Relaxed structures from a DFT study of Ni on Ge's site at the 90° Shockley partial in Ge (Fd-3m)

They can include metastable forms and reference structures, such as a clean host or a free molecule. Learned potentials proposed many of the starting structures, and made any amorphous part.

The defect in the dipole's cell (Ge575Ni, charge +2), relaxed in r2SCAN:
576
Lattice="19.6666 -19.7399 -0.006 21.9507 19.7399 -0.0039 0 0 16.0607" pbc="T T T"
Ge 17.179 -13.555 0.044
Ge 24.099 -13.557 0.041
Ge 19.492 -12.736 0.036
Ge 26.369 -12.687 0.032
Ge 12.454 -10.28 0.031
Ge 19.459 -10.271 -0.006
Ge 14.792 -9.446 -0.003
Ge 10.131 -6.044 0.05
Ge 32.085 3.53 0.048
Ge 32.078 6.049 0.034
Ge 34.407 6.957 0.042
Ge 27.424 9.438 0.003
Ge 22.751 10.277 -0.005
Ge 29.757 10.286 0.03
Ge 15.829 12.71 0.035
Ge 22.714 12.743 0.039
Ge 18.102 13.57 0.04
Ge 25.028 13.561 0.049
Ge 21.93 -16.855 0.1
Ge 17.287 -16.019 0.085
Ge 7.8 -6.949 0.055
Ge 10.119 -3.521 0.074
Ge 33.184 -3.005 0.088
Ge 5.277 -2.872 0.116
Ge 36.929 2.882 0.093
Ge 9.038 3.028 0.119
Ge 4.537 3.725 0.103
Ge 17.993 16.026 0.095
Ge 24.919 16.025 0.095
Ge 20.269 16.864 0.101
Ge 39.618 -0.412 0.185
Ge 2.579 0.42 0.2
Ge 37.264 0.42 0.242
Ge 4.934 -0.411 0.269
Ge 32.751 -0.624 0.447
Ge 9.483 0.65 0.551
Ge 30.461 -0.445 1.488
Ge 11.862 0.667 1.492
Ge 16.455 -0.412 1.766
Ge 18.82 0.412 1.83
Ge 29.77 -10.221 1.94
Ge 32.072 -7.062 1.936
Ge 25.235 -6.971 1.948
Ge 20.666 -6.161 1.946
Ge 27.536 -6.154 1.926
Ge 20.788 -3.695 1.908
Ge 27.614 -3.699 1.898
Ge 13.73 -3.629 1.901
Ge 16.133 -2.863 1.895
Ge 23.127 -2.86 1.904
Ge 29.901 -2.885 1.912
Ge 23.502 -0.415 1.87
Ge 25.923 0.391 1.863
Ge 19.111 2.867 1.891
Ge 26.117 2.852 1.9
Ge 12.307 3.048 1.865
Ge 28.522 3.564 1.922
Ge 21.445 3.702 1.902
Ge 14.619 3.758 1.876
Ge 14.678 6.2 1.921
Ge 21.553 6.168 1.945
Ge 16.98 7 1.942
Ge 10.117 7.102 1.94
Ge 12.423 10.256 1.943
Ge 15.991 -12.743 2.045
Ge 22.952 -12.731 2.042
Ge 15.968 -10.268 2.009
Ge 22.915 -10.269 1.996
Ge 18.297 -9.453 1.996
Ge 11.289 -9.424 2.04
Ge 25.208 -9.424 1.985
Ge 18.335 -6.984 1.956
Ge 11.303 -6.914 2.045
Ge 34.348 -6.228 2.041
Ge 13.661 -6.115 1.959
Ge 28.57 6.078 1.968
Ge 30.912 6.914 2.035
Ge 23.884 6.987 1.954
Ge 17 9.448 1.985
Ge 30.922 9.426 2.037
Ge 23.915 9.456 1.997
Ge 19.293 10.284 1.995
Ge 26.245 10.269 2.008
Ge 19.252 12.744 2.042
Ge 26.218 12.747 2.05
Ge 18.471 -16.846 2.103
Ge 20.767 -16.021 2.098
Ge 13.667 -13.583 2.058
Ge 20.656 -13.559 2.051
Ge 6.59 -6.149 2.068
Ge 34.275 -3.793 2.103
Ge 6.508 -3.673 2.11
Ge 36.509 -2.883 2.108
Ge 8.827 -2.77 2.121
Ge 33.38 2.788 2.095
Ge 5.685 2.894 2.121
Ge 35.697 3.682 2.083
Ge 7.908 3.823 2.115
Ge 7.845 6.257 2.051
Ge 21.548 13.567 2.052
Ge 21.434 16.028 2.1
Ge 23.729 16.854 2.11
Ge 1.462 -0.42 2.202
Ge 40.729 0.426 2.19
Ge 36.154 -0.431 2.275
Ge 6.047 0.441 2.3
Ge 33.769 0.343 2.418
Ge 8.427 -0.327 2.489
Ni 29.371 0.208 3.445
Ge 12.931 -0.312 3.574
Ge 15.33 0.426 3.747
Ge 19.946 -0.419 3.841
Ge 22.307 0.419 3.844
Ge 28.623 -9.442 3.949
Ge 28.619 -7.019 3.936
Ge 30.925 -6.297 3.932
Ge 30.913 -3.884 3.905
Ge 17.284 -3.695 3.909
Ge 24.227 -3.692 3.918
Ge 19.645 -2.875 3.907
Ge 26.536 -2.851 3.903
Ge 12.559 -2.763 3.9
Ge 27.15 -0.435 3.878
Ge 29.714 2.514 3.856
Ge 15.673 2.874 3.876
Ge 22.588 2.877 3.904
Ge 17.993 3.695 3.899
Ge 24.951 3.689 3.906
Ge 11.256 3.932 3.896
Ge 18.097 6.157 3.945
Ge 11.259 6.335 3.937
Ge 13.573 7.043 3.93
Ge 26.367 -12.691 4.046
Ge 12.453 -10.284 4.046
Ge 19.456 -10.274 4.009
Ge 26.332 -10.254 3.997
Ge 21.768 -9.45 3.999
Ge 14.79 -9.449 4.012
Ge 14.822 -6.963 3.972
Ge 21.802 -6.986 3.96
Ge 17.175 -6.165 3.956
Ge 24.113 -6.152 3.952
Ge 25.042 6.158 3.955
Ge 20.408 6.99 3.954
Ge 27.396 6.952 3.962
Ge 27.422 9.443 4.009
Ge 13.573 9.466 3.951
Ge 20.439 9.455 3.998
Ge 15.866 10.272 3.995
Ge 22.751 10.277 4.008
Ge 29.757 10.285 4.043
Ge 15.829 12.709 4.044
Ge 21.93 -16.857 4.115
Ge 17.279 -16.022 4.101
Ge 17.175 -13.558 4.059
Ge 24.098 -13.559 4.056
Ge 19.489 -12.74 4.052
Ge 7.801 -6.949 4.07
Ge 10.132 -6.045 4.064
Ge 10.12 -3.521 4.088
Ge 33.125 -2.972 4.11
Ge 5.277 -2.872 4.131
Ge 36.918 2.882 4.111
Ge 9.038 3.028 4.134
Ge 32.068 3.512 4.058
Ge 4.537 3.724 4.118
Ge 32.077 6.04 4.05
Ge 34.405 6.951 4.056
Ge 22.715 12.743 4.053
Ge 18.101 13.569 4.054
Ge 25.028 13.56 4.062
Ge 17.993 16.025 4.107
Ge 24.92 16.025 4.108
Ge 20.268 16.863 4.115
Ge 39.609 -0.414 4.203
Ge 2.579 0.419 4.215
Ge 4.935 -0.412 4.284
Ge 37.25 0.42 4.265
Ge 32.556 -0.586 4.434
Ge 9.485 0.65 4.567
Ge 30.08 -0.572 5.432
Ge 11.864 0.667 5.507
Ge 16.454 -0.411 5.78
Ge 23.413 -0.413 5.849
Ge 18.818 0.411 5.841
Ge 25.777 0.389 5.765
Ge 28.524 3.566 5.829
Ge 32.077 -7.075 5.942
Ge 27.517 -6.203 5.948
Ge 27.571 -3.767 5.906
Ge 20.773 -3.701 5.923
Ge 13.729 -3.629 5.916
Ge 29.862 -3.004 5.897
Ge 16.132 -2.863 5.909
Ge 23.103 -2.865 5.912
Ge 26.106 2.842 5.903
Ge 19.108 2.866 5.904
Ge 12.308 3.049 5.879
Ge 21.442 3.701 5.91
Ge 14.62 3.758 5.89
Ge 28.562 6.076 5.947
Ge 14.679 6.2 5.935
Ge 15.963 -10.273 6.025
Ge 22.908 -10.28 6.013
Ge 29.77 -10.222 5.955
Ge 18.292 -9.457 6.011
Ge 25.199 -9.443 6.002
Ge 18.329 -6.988 5.971
Ge 25.217 -6.997 5.966
Ge 20.658 -6.166 5.96
Ge 34.346 -6.224 6.042
Ge 13.66 -6.116 5.974
Ge 21.552 6.167 5.958
Ge 30.906 6.91 6.043
Ge 16.98 6.999 5.955
Ge 23.883 6.988 5.963
Ge 10.117 7.102 5.955
Ge 17 9.448 5.997
Ge 23.914 9.456 6.01
Ge 12.426 10.246 5.955
Ge 19.293 10.283 6.009
Ge 26.243 10.27 6.019
Ge 18.469 -16.849 6.117
Ge 20.765 -16.025 6.113
Ge 13.66 -13.587 6.075
Ge 20.652 -13.564 6.066
Ge 15.986 -12.748 6.061
Ge 22.948 -12.739 6.058
Ge 11.287 -9.426 6.055
Ge 11.302 -6.915 6.06
Ge 6.59 -6.15 6.082
Ge 34.272 -3.786 6.098
Ge 6.508 -3.673 6.124
Ge 36.507 -2.883 6.113
Ge 8.828 -2.771 6.135
Ge 33.359 2.789 6.102
Ge 5.685 2.894 6.136
Ge 35.687 3.677 6.106
Ge 7.909 3.823 6.13
Ge 7.845 6.256 6.066
Ge 30.919 9.424 6.051
Ge 19.251 12.744 6.055
Ge 26.217 12.747 6.063
Ge 21.548 13.566 6.065
Ge 21.434 16.027 6.113
Ge 23.73 16.852 6.123
Ge 1.462 -0.421 6.216
Ge 40.729 0.424 6.202
Ge 36.081 -0.439 6.262
Ge 6.048 0.44 6.315
Ge 33.658 0.328 6.416
Ge 8.43 -0.328 6.503
Ge 12.931 -0.312 7.59
Ge 29.2 0.332 7.611
Ge 26.825 -0.414 7.797
Ge 15.33 0.428 7.763
Ge 30.938 -6.311 7.938
Ge 30.939 -3.905 7.912
Ge 17.28 -3.696 7.926
Ge 24.212 -3.691 7.927
Ge 19.639 -2.875 7.924
Ge 26.525 -2.868 7.903
Ge 12.559 -2.763 7.915
Ge 19.934 -0.418 7.859
Ge 22.287 0.422 7.858
Ge 29.627 2.777 7.894
Ge 15.672 2.877 7.892
Ge 22.578 2.879 7.917
Ge 17.992 3.694 7.913
Ge 24.94 3.694 7.906
Ge 11.258 3.932 7.911
Ge 13.575 7.04 7.946
Ge 19.453 -10.276 8.025
Ge 26.334 -10.258 8.014
Ge 21.765 -9.451 8.014
Ge 14.789 -9.45 8.027
Ge 28.627 -9.448 7.968
Ge 14.821 -6.964 7.987
Ge 21.797 -6.988 7.975
Ge 28.628 -7.03 7.955
Ge 17.173 -6.165 7.972
Ge 24.105 -6.152 7.966
Ge 18.096 6.157 7.959
Ge 25.039 6.163 7.965
Ge 11.26 6.334 7.952
Ge 27.395 6.947 7.962
Ge 20.407 6.99 7.968
Ge 27.421 9.44 8.016
Ge 13.575 9.462 7.966
Ge 20.437 9.455 8.012
Ge 15.867 10.273 8.006
Ge 22.75 10.277 8.021
Ge 21.93 -16.859 8.129
Ge 17.28 -16.024 8.115
Ge 17.173 -13.56 8.075
Ge 24.098 -13.562 8.072
Ge 19.487 -12.742 8.066
Ge 26.368 -12.694 8.063
Ge 12.451 -10.283 8.062
Ge 7.8 -6.949 8.084
Ge 10.131 -6.044 8.08
Ge 10.12 -3.521 8.104
Ge 33.162 -3.009 8.133
Ge 5.277 -2.873 8.145
Ge 36.918 2.88 8.122
Ge 9.04 3.027 8.149
Ge 32.073 3.523 8.081
Ge 4.537 3.722 8.133
Ge 32.07 6.046 8.068
Ge 34.401 6.952 8.073
Ge 29.755 10.285 8.057
Ge 15.827 12.712 8.051
Ge 22.714 12.743 8.067
Ge 18.1 13.57 8.066
Ge 25.027 13.56 8.076
Ge 17.99 16.027 8.119
Ge 24.92 16.024 8.122
Ge 20.267 16.863 8.125
Ge 39.589 -0.416 8.201
Ge 2.581 0.417 8.228
Ge 4.936 -0.413 8.298
Ge 37.218 0.413 8.25
Ge 32.697 -0.631 8.542
Ge 9.487 0.649 8.583
Ge 30.333 -0.662 9.49
Ge 11.867 0.667 9.525
Ge 16.452 -0.411 9.798
Ge 25.735 0.426 9.829
Ge 20.772 -3.699 9.938
Ge 27.581 -3.746 9.915
Ge 13.729 -3.629 9.932
Ge 29.892 -3.035 9.9
Ge 16.131 -2.862 9.926
Ge 23.102 -2.86 9.929
Ge 23.387 -0.404 9.874
Ge 18.813 0.413 9.861
Ge 19.107 2.868 9.92
Ge 26.075 2.875 9.922
Ge 12.309 3.049 9.895
Ge 28.473 3.648 9.915
Ge 21.44 3.704 9.926
Ge 14.62 3.76 9.909
Ge 15.965 -10.27 10.04
Ge 22.91 -10.277 10.027
Ge 29.773 -10.228 9.973
Ge 18.293 -9.455 10.027
Ge 25.202 -9.437 10.016
Ge 32.083 -7.079 9.96
Ge 18.329 -6.987 9.986
Ge 25.224 -6.99 9.977
Ge 20.657 -6.164 9.976
Ge 27.524 -6.186 9.954
Ge 13.66 -6.114 9.99
Ge 28.545 6.128 9.981
Ge 14.677 6.204 9.955
Ge 21.551 6.169 9.973
Ge 16.981 6.999 9.971
Ge 23.881 6.99 9.978
Ge 10.119 7.098 9.972
Ge 16.999 9.448 10.011
Ge 23.913 9.458 10.024
Ge 12.428 10.244 9.971
Ge 19.293 10.282 10.024
Ge 26.243 10.27 10.031
Ge 18.469 -16.849 10.13
Ge 20.766 -16.024 10.127
Ge 13.664 -13.583 10.089
Ge 20.653 -13.563 10.081
Ge 15.989 -12.745 10.076
Ge 22.949 -12.737 10.072
Ge 11.287 -9.421 10.071
Ge 11.303 -6.912 10.075
Ge 34.358 -6.242 10.064
Ge 6.59 -6.149 10.098
Ge 34.294 -3.81 10.124
Ge 6.507 -3.673 10.139
Ge 36.518 -2.882 10.134
Ge 33.375 2.785 10.125
Ge 35.696 3.682 10.118
Ge 7.909 3.821 10.145
Ge 7.846 6.253 10.082
Ge 30.903 6.923 10.063
Ge 30.919 9.431 10.067
Ge 19.25 12.743 10.069
Ge 26.217 12.746 10.075
Ge 21.547 13.566 10.08
Ge 21.432 16.027 10.126
Ge 23.729 16.85 10.137
Ge 8.827 -2.771 10.151
Ge 1.456 -0.424 10.222
Ge 40.721 0.422 10.202
Ge 5.685 2.892 10.151
Ge 36.146 -0.429 10.304
Ge 6.047 0.439 10.33
Ge 8.428 -0.328 10.518
Ge 33.768 0.343 10.473
Ge 12.936 -0.312 11.609
Ge 29.274 0.334 11.565
Ge 26.883 -0.413 11.792
Ge 15.336 0.427 11.784
Ge 30.954 -3.917 11.926
Ge 17.282 -3.695 11.942
Ge 24.22 -3.685 11.939
Ge 19.641 -2.874 11.942
Ge 26.537 -2.86 11.914
Ge 12.56 -2.762 11.931
Ge 19.931 -0.417 11.882
Ge 22.281 0.427 11.89
Ge 29.649 2.779 11.905
Ge 15.675 2.876 11.909
Ge 22.571 2.884 11.937
Ge 17.994 3.695 11.932
Ge 24.928 3.707 11.936
Ge 11.258 3.931 11.928
Ge 19.457 -10.272 12.04
Ge 26.334 -10.257 12.028
Ge 14.79 -9.447 12.043
Ge 21.768 -9.447 12.028
Ge 28.626 -9.443 11.98
Ge 14.822 -6.962 12.003
Ge 21.802 -6.983 11.989
Ge 28.627 -7.025 11.965
Ge 30.942 -6.316 11.959
Ge 17.174 -6.164 11.988
Ge 24.112 -6.147 11.978
Ge 18.097 6.158 11.977
Ge 25.034 6.174 11.986
Ge 11.26 6.334 11.97
Ge 13.572 7.049 11.966
Ge 20.41 6.988 11.987
Ge 27.383 6.979 11.993
Ge 13.571 9.474 11.991
Ge 20.438 9.454 12.029
Ge 27.416 9.459 12.039
Ge 15.87 10.266 12.025
Ge 22.752 10.275 12.039
Ge 21.929 -16.858 12.143
Ge 17.286 -16.019 12.13
Ge 17.178 -13.555 12.089
Ge 24.098 -13.561 12.087
Ge 19.491 -12.738 12.082
Ge 26.368 -12.693 12.077
Ge 12.453 -10.28 12.077
Ge 7.801 -6.946 12.1
Ge 10.132 -6.041 12.096
Ge 10.121 -3.519 12.12
Ge 33.174 -3.015 12.143
Ge 36.928 2.883 12.139
Ge 32.088 3.534 12.096
Ge 4.537 3.723 12.147
Ge 32.075 6.055 12.082
Ge 34.406 6.957 12.088
Ge 29.755 10.291 12.074
Ge 15.833 12.7 12.073
Ge 22.713 12.741 12.083
Ge 18.104 13.569 12.084
Ge 25.028 13.555 12.093
Ge 17.999 16.025 12.137
Ge 24.918 16.022 12.138
Ge 20.273 16.863 12.144
Ge 5.276 -2.874 12.16
Ge 39.623 -0.412 12.224
Ge 2.573 0.417 12.24
Ge 9.039 3.027 12.165
Ge 4.93 -0.413 12.311
Ge 37.275 0.423 12.28
Ge 32.727 -0.634 12.548
Ge 9.485 0.649 12.598
Ge 30.355 -0.645 13.477
Ge 11.863 0.666 13.539
Ge 16.462 -0.412 13.821
Ge 25.786 0.425 13.837
Ge 27.594 -3.737 13.928
Ge 13.732 -3.628 13.948
Ge 29.903 -3.014 13.902
Ge 16.135 -2.861 13.943
Ge 23.115 -2.856 13.945
Ge 23.423 -0.403 13.885
Ge 18.829 0.412 13.891
Ge 19.109 2.867 13.94
Ge 26.087 2.876 13.935
Ge 12.308 3.048 13.911
Ge 28.483 3.65 13.921
Ge 14.62 3.76 13.922
Ge 22.913 -10.274 14.042
Ge 29.77 -10.22 13.988
Ge 18.296 -9.452 14.042
Ge 25.205 -9.432 14.029
Ge 32.073 -7.054 13.994
Ge 18.333 -6.984 14.001
Ge 25.229 -6.984 13.991
Ge 20.663 -6.16 13.991
Ge 27.529 -6.178 13.966
Ge 13.662 -6.113 14.005
Ge 20.782 -3.695 13.953
Ge 21.443 3.701 13.953
Ge 28.549 6.129 13.991
Ge 14.678 6.203 13.969
Ge 21.553 6.167 13.994
Ge 16.981 7 13.988
Ge 23.883 6.986 14.004
Ge 10.117 7.104 13.988
Ge 17 9.449 14.032
Ge 23.914 9.456 14.045
Ge 12.421 10.263 14
Ge 19.294 10.283 14.041
Ge 18.473 -16.847 14.147
Ge 20.769 -16.022 14.142
Ge 13.668 -13.579 14.105
Ge 20.656 -13.561 14.096
Ge 15.993 -12.741 14.091
Ge 22.951 -12.733 14.087
Ge 15.968 -10.267 14.055
Ge 11.289 -9.42 14.086
Ge 11.304 -6.911 14.09
Ge 34.36 -6.245 14.08
Ge 6.589 -6.149 14.114
Ge 34.298 -3.818 14.137
Ge 36.52 -2.883 14.147
Ge 33.384 2.789 14.14
Ge 35.701 3.687 14.132
Ge 7.845 6.256 14.097
Ge 30.907 6.925 14.079
Ge 30.921 9.432 14.082
Ge 26.244 10.267 14.059
Ge 19.251 12.743 14.088
Ge 26.217 12.745 14.098
Ge 21.549 13.567 14.098
Ge 21.433 16.028 14.146
Ge 6.506 -3.673 14.155
Ge 8.826 -2.77 14.166
Ge 1.465 -0.421 14.246
Ge 40.734 0.426 14.231
Ge 5.684 2.894 14.167
Ge 7.908 3.823 14.161
Ge 23.73 16.852 14.156
Ge 36.172 -0.427 14.307
Ge 6.043 0.44 14.344
Ge 8.425 -0.328 14.533
Ge 33.807 0.349 14.467
Ge 12.93 -0.313 15.621
Ge 29.331 0.323 15.562
Ge 26.932 -0.409 15.814
Ge 15.329 0.427 15.796
Ge 26.554 -2.852 15.931
Ge 12.559 -2.763 15.946
Ge 19.97 -0.419 15.907
Ge 22.344 0.417 15.923
Ge 29.647 2.778 15.911
Ge 15.673 2.875 15.923
Ge 17.992 3.696 15.948
Ge 11.257 3.932 15.942
Ge 26.336 -10.249 16.044
Ge 21.771 -9.445 16.043
Ge 28.626 -9.433 15.997
Ge 14.825 -6.961 16.018
Ge 21.807 -6.98 16.004
Ge 28.627 -7.009 15.983
Ge 30.927 -6.26 15.994
Ge 17.178 -6.162 16.003
Ge 24.117 -6.142 15.992
Ge 30.935 -3.836 15.968
Ge 17.289 -3.694 15.957
Ge 24.235 -3.68 15.956
Ge 19.651 -2.873 15.958
Ge 22.588 2.877 15.958
Ge 24.948 3.687 15.963
Ge 18.097 6.158 15.993
Ge 25.044 6.158 16.008
Ge 11.259 6.334 15.983
Ge 27.4 6.943 16.022
Ge 13.573 7.045 15.979
Ge 20.408 6.991 16.002
Ge 13.573 9.468 16.002
Ge 20.439 9.455 16.045
Ge 15.867 10.273 16.044
